| compound | symmetry | case | method | remark | result |
|---|---|---|---|---|---|
| Cu₂STe | No. 99 | freestanding sheet, 2-layer stack | DFT-LDA | doubtful | WF 6.26 eV |
| titanium vanadium oxide (Ti₃VO₈) | No. 6 | neutral Ti monovacancy (site 1 of 3), relative to the pure elements, supercell of 24 atoms | DFT (PBE) | - | formation enthalpy 11.68 eV |
| AgBi₂S₃Br | No. 11 | - | DFT (PBEsol) | - | lattice parameter a 7.706 Å; cell parameter along the b axis 3.981 Å; c-axis length 10.86 Å; ρ 7.149 g cm⁻³; mean nearest-neighbor separation 2.716 Å; interaxial angle β in the conventional cell 101.9 degrees |
| InPb intermetallic | No. 12 | (010) slab, 10.3 Å slab | DFT (PBEsol) | - | mean nearest-neighbor separation 3.252 Å; distance between the top and bottom atomic planes of the slab 8.365 Å; shortest interatomic contact 3.212 Å |
| yttrium scandate | No. 146 | - | DFT (PBEsol) | - | ΔE_f -3.55 eV atom⁻¹ |
| Zn2CdHg3S3Te3 | Cm | - | r2SCAN+D4 | doubtful: it includes the strain energy of another functional's geometry | enthalpy of mixing ΔH_mix from the R3m end members CdHgSTe and ZnHgSTe -0.461 meV/atom |
| Ni2GeO4 | Fd-3m | neutral Ni vacancy, 28-atom cell, from the pure elements | DFT (PBEsol) | doubtful | formation enthalpy 1.57 eV |
| In3As2Sb | I-4m2 | (100) surface, 8.8 Å film | DFT (PBEsol) | - | ionization potential (IP) 4.69 eV |
| HInO₂ | No. 31 | (100) slab, 10.0 Å slab | DFT (PBEsol) | - | conduction band minimum below the vacuum level 4.85 eV |
| SnCSi6 | R3m | - | PET-OMat-S (machine-learned potential) | - | V/N 19.0 A^3/atom |
| zirconium disulfide | No. 14 | (010) slab, 12.7 Å slab | r2SCAN meta-GGA | doubtful: it includes the strain energy of another functional's geometry | surface formation energy 1.06 J/m^2 |
| hafnium molybdenum nitride (HfMoN₂) | No. 187 | - | DFT (PBEsol) | - | lattice parameter a 2.975 Å; c-axis length 5.498 Å |